Simulation summary

crystal & theory & remark & adatom adsorption energy, E$_{ads}$ = E(slab+atom) − E(slab) − E(atom) [eV] \\
\hline
isolated Cu adatom on 2 ML of pseudomorphic Ir on Ru(0001) & PBEsol & the same calculation in r2SCAN+rVV10 missed its lab check on metal adatoms; the added element's arrangement is assumed & -3.670 \\
isolated Ru adatom on Ru-doped Cu(100) (25% substitution in the first layer) & PBEsol & the same calculation in r2SCAN+rVV10 missed its lab check on metal adatoms; the added element's arrangement is assumed & -5.633 \\
isolated Cu adatom on Mo(110) under 3% biaxial tensile strain & r2SCAN+rVV10 & this method missed its lab check on metal adatoms & -3.769 \\
isolated B adatom on Co(0001) & r2SCAN+rVV10 & not checked against measurements & -5.482 \\
isolated Mo adatom on Rh(111) & r2SCAN+rVV10 & this method missed its lab check on metal adatoms; the slab's magnetism may be an artefact & -4.524 \\
a single Mo adatom on one layer of pseudomorphic Mo on W(110) & r2SCAN+rVV10 & this method missed its lab check on metal adatoms; the added element's arrangement is assumed & -4.821 \\